{"formula": "WMoS4", "sg": "P-6m2", "xc": "PET-OMat-S+D3(BJ) (machine-learned potential)", "lowest ω_opt(Γ) (< 0 if imaginary) [cm⁻¹]": 25.58}
{"formula": "KScZr2O6", "sg": "Amm2", "xc": "HSE06+D3(BJ)", "calculated minimum direct band gap [eV]": 5.572}
{"formula": "PtPdSi2", "sg": "Pmn21", "xc": "r2SCAN", "calculated band-gap energy [eV]": 0.0}
{"formula": "AgF", "sg": "Pm-3m", "case": "+2% biaxial strain in the (001) plane", "xc": "LDA", "elastic strain energy [meV/atom]": 4.340, "direction-averaged in-plane stress σip (positive for tension) [GPa]": 2.979}